SevenNet-l3i5 (machine-learned potential) gives WTiSi$_2$ (space group Imm2) a ΔH$_f$ of -0.4 eV atom⁻¹.

r2SCAN+SOC gives Ca2Al2In (space group Immm) a V/N of 26 Å³/atom.

r2SCANh gives ordered Sr$_{0.5}$Ca$_{0.5}$Sc$_2$O$_4$ (space group F-43m) (+2.25% biaxial strain in the (110) plane, other dimensions held) a calculated smallest direct gap of 5.325 eV.

LMBJ gives Mg3Cd2ZnSe6 (space group P3m1) an electron effective mass m* of 0.24 m0.